Calculated properties

At the LDA level, Nb4Ru5Co [C2/m] shows a density of electronic states g(E) within roughly 0.2 eV on either side of the Fermi level of 0.629 states/eV per atom. According to PBEsol, Ni3CuAl3 [R3m] has a density of electronic states g(E) within roughly 0.2 eV on either side of the Fermi level of 0.937 states/eV per atom.